formula; symmetry; case; functional; remark; result
nickel(III) oxide (Ni2O3); #11; -; r²SCAN+U; the magnetic order is undecided; "largest atomic moment 1.48 μB; magnetisation 0.46 T; size of the spin polarisation at Fermi level 100 %; lead of parallel spins over the best other order 2 meV per magnetic atom"
ZrAu3; #59; -; r²SCAN, intrinsic part, bands filled at 300 K; -; "spin Hall conductivity in r2SCAN 370 ħ/e S/cm; spin Hall conductivity in r2SCAN with the spin along its own flow 114 ħ/e S/cm"
TmAgGeTe3; #156; carriers: holes; PBEsol, with HSE06's band energies; -; "acoustic phonons' share of the holes' resistance, to the nearest 5% 10 %; holes' density-of-states mass on HSE06's bands 1.57 mₑ"
Ni17BeGe6; #129; -; r2SCAN meta-GGA; -; "density 9.12 g/cm³; energy above competing phases 19 meV/atom; cohesive energy 4.65 eV/atom; states at Fermi level 0.32 per eV per atom"
La2PdPtO5; #10; -; r2SCAN meta-GGA; -; volume 14 Å³ per atom
Mg8GeSb; #99; (201) surface; r²SCAN+rVV10; -; surface energy 0.8 J/m²
MgAl2Ta2O9; #9; (010) surface; r2SCAN meta-GGA; -; surface energy 1.7 J/m²
Be18Si5C14; P-4m2; (101) surface; r2SCAN meta-GGA; may be polar; surface energy 2.5 J/m²